[r²SCAN] tetragonal BaCa2MgPd (P4/mmm, no. 123): magnetization M = 0.16 Bohr magnetons per atom
[r2SCAN+U] monoclinic Rb4Fe3F12 (C2/m, no. 12): saturation magnetization = 0.24 T
[r²SCAN] HfRuIn5 (P4/mmm): Hf 5d orbital occupancy per atom = 3.2, centre of gravity of the occupied Hf 5d states with respect to the Fermi energy = -2.40 eV, Ru 4d orbital occupancy per atom = 7.6, centre of gravity of the occupied Ru 4d states with respect to the Fermi energy = -2.00 eV, In 5s orbital occupancy per atom = 1.0, centre of gravity of the occupied In 5s states with respect to the Fermi energy = -6.19 eV
[r²SCAN] monoclinic Sr2Pd6Sb (C2/m, no. 12): absorptive part of the interband relative permittivity at 3 eV = 9.5, absorptive part of the interband relative permittivity at 5 eV = 5.3
[r²SCAN] monoclinic Ca3Pd2Ga4 (C2/m, no. 12): nearest-neighbour Pd–Ga distance = 2.49 Å, nearest-neighbour Ca–Ga distance = 3.10 Å
[HSE] LiTl2IrO6 (C2/m): computed energy gap for one spin direction = 0.97 eV
[r²SCAN] orthorhombic CaPbTi2O6 (Amm2, no. 38): energy above the convex hull = 13 meV atom⁻¹, cohesive energy per atom = 6.11 eV atom⁻¹, D_calc = 5.72 g/cm^3, spin-orbit-corrected formation energy per atom = -2.952 eV atom⁻¹
[r2SCAN+rVV10] monoclinic CsLaCuCl5 (C2/c, no. 15): effective mass of electrons along the crystallographic c axis = 38 mₑ
[HSE] Al2MoO4(SeO3)2 (Pnma): computed direct gap Eg^dir = 5.00 eV, computed fundamental gap including spin–orbit effects = 5.00 eV
[r²SCAN] Ta3ReRu (P4/mmm): CIE L* = 79, CIE 1976 a* coordinate = 3, CIELAB b* = 0.00, C* (CIELAB color) = 3
[r²SCAN] orthorhombic TiPN3 (Amm2, no. 38): nearest-neighbour P–N distance = 1.60 Å, nearest-neighbour Ti–N distance = 1.97 Å
[r²SCAN] monoclinic NaEuAs2O7 (C2, no. 5): nearest-neighbour As–O distance = 1.66 Å, nearest-neighbour Eu–O distance = 2.26 Å, nearest-neighbour Na–O distance = 2.38 Å